{"formula": "wurtzite GaN", "sg": "#186", "case": "sulfur interstitial, in the energetically most favorable arrangement on its migration route", "xc": "hybrid DFT (HSE06)", "remark": "a rival form or path lies close; not checked against measurements", "lowest principal value of the elastic dipole (positive if it expands the crystal) (charge 0) [eV]": 19.1, "middle principal value of the elastic dipole (positive if it expands the crystal) (charge 0) [eV]": 23.9, "highest principal value of the elastic dipole (positive if it expands the crystal) (charge 0) [eV]": 32.4}
{"formula": "MgO", "sg": "#225", "case": "osmium at the magnesium position, ground-state configuration in each charge state", "xc": "DD-r2SCAN", "remark": "the supercell may bias an open shell's anisotropy; not checked against measurements", "lowest principal value of the elastic dipole (positive if it expands the crystal) (charge +1, Fermi level at the valence band top) [eV]": 2.4, "middle principal value of the elastic dipole (positive if it expands the crystal) (charge +1, Fermi level at the valence band top) [eV]": 2.4, "highest principal value of the elastic dipole (positive if it expands the crystal) (charge +1, Fermi level at the valence band top) [eV]": 4.0}
{"formula": "β-Ga2O3", "sg": "#12", "case": "nitrogen at the oxygen position adjacent to fluorine at the oxygen position, ground-state configuration in each charge state", "xc": "DD-r2SCAN", "remark": "the supercell may bias an open shell's anisotropy; not checked against measurements", "lowest principal value of the elastic dipole (positive if it expands the crystal) (charge +1, Fermi level at the valence band top) [eV]": 2.9, "middle principal value of the elastic dipole (positive if it expands the crystal) (charge +1, Fermi level at the valence band top) [eV]": 3.7, "highest principal value of the elastic dipole (positive if it expands the crystal) (charge +1, Fermi level at the valence band top) [eV]": 6.8}
{"formula": "InGaZnO4", "sg": "P2/m", "case": "interstitial H next to interstitial O, with its cations ordered, in its lowest form at each charge", "xc": "DD-r2SCAN", "remark": "not checked against measurements", "lowest principal value of the elastic dipole (positive if it expands the crystal) (charge -1, Fermi level at the valence band top) [eV]": 9.8, "middle principal value of the elastic dipole (positive if it expands the crystal) (charge -1, Fermi level at the valence band top) [eV]": 18.3, "highest principal value of the elastic dipole (positive if it expands the crystal) (charge -1, Fermi level at the valence band top) [eV]": 21.0}
{"formula": "bixbyite In2O3", "sg": "#206", "case": "nitrogen at the oxygen position adjacent to aluminum at the indium position, ground-state configuration in each charge state", "xc": "DD-r2SCAN", "remark": "not checked against measurements", "lowest principal value of the elastic dipole (positive if it expands the crystal) (charge +1, Fermi level at the valence band top) [eV]": -15.2, "middle principal value of the elastic dipole (positive if it expands the crystal) (charge +1, Fermi level at the valence band top) [eV]": -8.9, "highest principal value of the elastic dipole (positive if it expands the crystal) (charge +1, Fermi level at the valence band top) [eV]": -5.4}
{"formula": "zinc-blende GaAs", "sg": "#216", "case": "vacancy on the gallium sublattice adjacent to boron at the gallium position, in the energetically most favorable arrangement on its migration route", "xc": "DFT (r2SCAN)", "remark": "this method missed its lab check", "lowest principal value of the elastic dipole (positive if it expands the crystal) (charge -3, Fermi level at the valence band top) [eV]": -16.0, "middle principal value of the elastic dipole (positive if it expands the crystal) (charge -3, Fermi level at the valence band top) [eV]": -15.4, "highest principal value of the elastic dipole (positive if it expands the crystal) (charge -3, Fermi level at the valence band top) [eV]": -13.2}
{"formula": "β-Si3N4", "case": "silicon–nitrogen divacancy, ground-state configuration in each charge state", "xc": "DD-r2SCAN", "remark": "not checked against measurements", "lowest principal value of the elastic dipole (positive if it expands the crystal) (charge -3, Fermi level at the valence band top) [eV]": -12.5, "middle principal value of the elastic dipole (positive if it expands the crystal) (charge -3, Fermi level at the valence band top) [eV]": 0.4, "highest principal value of the elastic dipole (positive if it expands the crystal) (charge -3, Fermi level at the valence band top) [eV]": 7.2}
{"formula": "corundum (Al2O3)", "case": "copper at the aluminum position, ground-state configuration in each charge state", "xc": "hybrid DFT (HSE06)", "remark": "not checked against measurements", "lowest principal value of the elastic dipole (positive if it expands the crystal) (charge -2, Fermi level at the valence band top) [eV]": 2.6, "middle principal value of the elastic dipole (positive if it expands the crystal) (charge -2, Fermi level at the valence band top) [eV]": 22.3, "highest principal value of the elastic dipole (positive if it expands the crystal) (charge -2, Fermi level at the valence band top) [eV]": 22.3}